In2Pt2Te5 (P-3, no. 147) / r²SCAN+rVV10 / V/N: 30.2 A^3/atom
(0001)-oriented BaCs3K7Sb4 surface (R3m, no. 160) / DFT (r2SCAN) (remark: may be polar) / surface formation energy: 0.26 J m⁻²
Co2F6Li (C2, no. 5) / r²SCAN+U / V/N: 10.6 A^3/atom
Be4AlHC2O (P63mc) / DFT (r2SCAN) / density: 2.16 g cm⁻³ / formation energy ΔEcp relative to the most competing phases: 159 meV per atom / atomization energy per atom: 5.05 eV per atom
Mn4Si3 (Cmcm) / DFT (r2SCAN) (remark: the magnetic order is undecided) / highest magnetic moment on any atom: 3.28 Bohr magnetons / μ0M: 0.17 T / Fermi-level spin polarization magnitude: 49 %
Ni3Pd13Te2 (C2/m) / DFT-PBEsol (remark: the magnetic order is undecided) / highest magnetic moment on any atom: 0.83 Bohr magnetons / μ0M: 0.00 T / Fermi-level spin polarization magnitude: 0.00 % / energy by which FM order is favored over the best competing order: -1 meV per magnetic atom
SrPrCuSe3 (Pnma) / an optimally tuned hybrid (remark: 4f levels left out) / calculated bandgap energy: 2.30 eV
F4Ga2Te (P2_1/c, no. 14) / r²SCAN+rVV10 / heat of formation: -2.29 eV per atom
H2MnO4Ti (Fdd2, no. 43) / r²SCAN+U / modulus of elasticity in shear: 65 GPa / E-modulus: 163 GPa
Sr2YCrO5 (P4/nmm) / r²SCAN+U / net magnetic moment μ: 0.00 μB/atom
SrInRuO5 (C2/c) / DFT (r2SCAN) / V/N: 14.7 A^3/atom
Tl5Y3S12 (C2) / DFT (r2SCAN) / heat of formation: -1.04 eV per atom